According to rev-vdW-DF2, SiH₃Cl adsorbed on Si-terminated NiSi₂(111) precovered with 9.5 Cl per nm² (periodic surface cell of 1.15 square nanometres) (remark: the surface itself rearranges) has a Si–H bond length in the adsorbate of 1.49 Å and a Si–Cl bond length in the adsorbate of 2.07 Å.
At the rev-vdW-DF2 level, the SiH₃Cl/NiSi(111) adsorption system (Ni/Si-terminated, 8.6 CO/nm² preadsorbed) (periodic surface cell of 1.16 square nanometres) (remark: the surface itself rearranges) shows a Si–H bond length in the adsorbate of 1.48 Å and a Si–Cl bond length in the adsorbate of 2.09 Å.